Task: estimate the HSE06 result for In substituting for Hg (site 1 of 2) in MgHg3Se4 in I-42m (1 in 12).
Answer: computed width of the largest electronic gap close to EF 0.673 eV and computed energy gap between occupied and unoccupied states 0.000 eV